Calculated properties

4H-SiC (space group P6₃mc, no. 186), Cl at the C position, 4H polytype, charge +2, spin 1/2, on the hexagonal site of C, about Cs symmetry, nucleus: Cl with 4 Si at 2.26 to 2.50 Å, part of the defect, 2.5 Å from the atom with the most spin | HSE06 (remark: the isotropic part lacks core polarization; in a test radical the isotropic part was over 25% off the all-electron value) | ³⁵Cl isotropic hyperfine coupling constant: 66.9 MHz | A_aniso(³⁵Cl) (A∥ = A_iso + 2A_aniso): 1.78 MHz
monoclinic ZrO2 (space group P21/c), Cl on O's site, charge +2, spin 1/2, on the O site with 3 Zr at a mean 2.09 Å, about C1 symmetry, nucleus: Cl with 2 O at 2.40 to 2.60 Å and 4 Zr at 2.45 to 2.95 Å, part of the defect, 2.4 Å from the atom with the most spin | r²SCAN on HSE06 geometries (remark: this charge is never the stable one; the isotropic part lacks core polarization; in a test radical the isotropic part was over 25% off the all-electron value) | ³⁵Cl isotropic hyperfine coupling constant: 48.2 MHz | A_aniso(³⁵Cl) (A∥ = A_iso + 2A_aniso): 33.2 MHz
cubic diamond (C), Cl on a lattice site, charge -2, spin 1/2, about Cs symmetry, nucleus: Cl with 3 C at 1.73 to 2.06 Å, part of the defect, 2.06 Å from the atom with the most spin | DD-PBE0 on HSE06 geometries (remark: the isotropic part lacks core polarization) | ³⁵Cl isotropic hyperfine coupling constant: 271 MHz | A_aniso(³⁵Cl) (A∥ = A_iso + 2A_aniso): 36.3 MHz
c-Si, Cl–S defect pair (Clᵢ–S_Si), charge 0, spin 1/2, about Cs symmetry, nucleus: Cl with 1 Si at 2.09 Å, part of the defect, 2.76 Å from the atom with the most spin | DD-PBE0 on HSE06 geometries (remark: the isotropic part lacks core polarization) | ³⁵Cl isotropic hyperfine coupling constant: 73.2 MHz | A_aniso(³⁵Cl) (A∥ = A_iso + 2A_aniso): -1.39 MHz